Simulation summary

With LDA, we obtain for Li and Nb co-doped wurtzite GaN (8.33% and 8.33% of cation sites, respectively) (σ = 0, Ga40Li4Nb4N48 SQS (one configuration), lowest path found for P reversal of 48 f.u., no constraint on the path) (remark: not checked against measurements) a ΔEsw (switching barrier) of 86.5 meV per formula unit.
With transition-state theory on r²SCAN+rVV10, we obtain for the reaction C5H7O2* + H2 → Hacac + H* at a full inhibitor layer of acetylacetone (enol) (bound by Hacac + OH* → C5H7O2* + H2O; 2.8 per nm²) on w-CoO(0001) with a bridging OH density of 5.7 × 10¹⁴ cm⁻² (Co native oxide model) (in-plane cell area 1.40 nm², pressure of the gas 10 Pa) (remark: this method missed its lab check on layers' densities and losses; a higher saddle may lie on the way) a log10 of the net rate per site in s⁻¹ at 150 °C, for this reaction in the absence of competing ones of -15.2, a log10 of the net rate per site in s⁻¹ at 250 °C, for this reaction in the absence of competing ones of -10.7, a log10 of the net rate per site in s⁻¹ at 350 °C, for this reaction in the absence of competing ones of -7.8 and a log10 of the net rate per site in s⁻¹ at 450 °C, for this reaction in the absence of competing ones of -5.9.
With HSE06 on r²SCAN geometries, we obtain for an O atom (bonded to 2 Ga and 1 Zn; 3.44 Å from the defect) at an O vacancy (charge +2; the missing O was bonded to 2 In, 1 Ga and 1 Zn; nearest metals In at 2.3 Å, Zn at 2.5 Å, In at 3.0 Å, Ga at 3.3 Å and Ga at 3.4 Å) in amorphous InGaZnO4 (cooled at 270 K/ps) (remark: such values missed their lab check; a learned potential made the glass; includes a lasting rearrangement of the glass) a NQCC C_Q for ¹⁷O of 4.11 MHz.
With rev-vdW-DF2//r²SCAN+rVV10, we obtain for the reaction O-H* + SiMe2(NMe2)2 → O-SiMe(NMe2)2* + CH4 (first ligand exchange) on OH-covered a-SiO2 with 4.1 OH nm⁻² (1.45 nm² supercell) (remark: not checked against measurements; one patch of a glass that a learned potential made) a reactant adsorption energy (negative if bound) of -1.11 eV and an overall reaction energy, from separated reactants to separated products of -2.08 eV.
With optB88-vdW//rev-vdW-DF2, we obtain for the (011) surface of dinickel silicide (Ni2Si) (space group Pnma) (outer planes as cut: Ni2/Ni2/Ni2/Ni2 at depths of 0.0/0.9/1.2/2.0 Å, axes: 5.0 × 3.7 × 7.0 Å) (remark: not checked against measurements) a surface energy σ (at mid-range chemical potentials) of 3.06 J/m².
With r²SCAN+rVV10//rev-vdW-DF2, we obtain for the reaction Zn(Me-amd)(C2H5)* → Zn(Me-amd)* + C2H5* on Cu(111) (Me-amd: N,N'-dimethylacetamidinate) (remark: the same calculation in rev-vdW-DF2 missed its lab check; only an estimate, as no saddle converged; a reactant or product has no intact minimum) an Ea,app (from the gas-phase reactant) of -1.50 eV.
With r²SCAN with HSE06 band edges, we obtain for Na on B's site in zinc-blende BP (space group F-43m) (with the pure elements as reservoirs) (remark: not converged with the cell's size; not checked against measurements) a midgap formation energy of 6.48 eV and an equilibrium charge state for a mid-gap Fermi level of 0.00 e.
Calculations on interstitial rhodium (Rh_i) in 4H-silicon carbide (total spin moment of 1 μB in the 0 charge state and 0 μB in the -1 charge state) with HSE06 (remark: the carrier changes its orbital on the way; from an extrapolated curve; such barriers missed their lab check, and real ones can be far lower) yield a ΔEb for hole capture, q = -1 (classical, from potential energy curves along the configuration coordinate) of 0.74 eV.
Calculations on Cl(ads) on tetragonal MoSi2(112) with Si termination and 7.3 N(ads) per nm² already present (supercell area of 1.24 nm²) with RPBE//rev-vdW-DF2 (remark: the same calculation in rev-vdW-DF2 missed its lab check on clean surfaces; the surface itself rearranges; the layer has a lower arrangement that the search missed; may include a further rebuilding of the surface) yield an adsorbate binding energy (negative = attractive) of -3.40 eV and a change in adsorption energy relative to the clean surface (positive = weaker binding) of 0.05 eV.
Calculations on C2H6 adsorbed on the clean InP(110) surface (intact molecule, surface coverage 0.68 nm^-2) with RPBE-D3//r²SCAN+rVV10 (remark: the same calculation in r2SCAN+rVV10 missed its lab check) yield an electronic adsorption energy ΔE_ads, exothermic negative of -0.23 eV.
Calculations on MoO2Cl2 adsorbed on a full inhibitor layer of pivalic acid (bound by tBuCOOH → C5H9O* + O* + ½ H2; 2.6 per nm²), less one molecule per cell, on clean Mo(110) (surface cell area 1.54 nm²) with r²SCAN+rVV10 yield a closest Mo···Mo contact between the adsorbed molecule and the surface of 2.69 Å, a minimum O(molecule)–Mo(surface) distance of 2.02 Å, a z(Mo, precursor) − z(top heavy atom, undisturbed layer) of -1.7 Å and an adsorbate net charge from Bader analysis of -1.66 e.
With HSE06-D3(BJ) on r²SCAN+rVV10 geometries, we obtain for a 5-monolayer MoSe2 film with AbA CaC AbA CaC AbA stacking order (stacking written from the bottom layer up, anion sites capitalized) (remark: not checked against measurements) an electrostatic potential difference (vacuum above minus vacuum below) of 0.0 mV and a 2D electric polarization along the upward surface normal of 0.000 pC/m.
Calculations on oxygen-vacancy–nitrogen complex near the interface of an amorphous HfO2 film on amorphous InGa3Zn2O8 (a-InGa3Zn2O8 side of interface 1, d = 2.5 Å) with HSE06 (remark: one site in one model; shallow levels aren't counted; includes a wider rearrangement of the stack; its depth differs with its charge) yield a thermodynamically stable charge state with EF at the valence band maximum of amorphous InGa3Zn2O8 of 4 e and a stable defect charge for the Fermi level at the bottom of the conduction band of amorphous InGa3Zn2O8 of -1 e.
With r²SCAN+rVV10, we obtain for bis(ethylcyclopentadienyl)ruthenium adsorbed on a full inhibitor layer of aniline (bound by aniline → C6H6N* + ½ H2; 3.4 per nm²) on bare WC(0001), ending in W (surface cell area 0.88 nm²) (remark: not checked against measurements; crowded by its periodic images) a molecular adsorption energy (negative if bound) of -1.09 eV.
With RPBE on rescaled r²SCAN geometries, we obtain for an extra C atom in amorphous WSi2 (in one cell, at the highest saddle of the easiest endless path, with nearby atoms W 1.95, W 1.97, W 2.24, W 2.38 Å away, without zero-point energy) (remark: not checked against measurements; for H in metallic glasses such barriers are mostly above the measured ones; a learned potential made the glass) an activation energy of permeation (per atom, from diamond) of 2.34 eV and an activation energy for diffusion Qd of 1.65 eV.
Calculations on single Co atom on freestanding pristine hexagonal bilayer SiO2 with r²SCAN+rVV10 (remark: not checked against measurements) yield an activation energy for penetration of the sheet from the site where it lands of 0.00 eV and an energy barrier for passing through the monolayer from its lowest-energy site of 0.08 eV.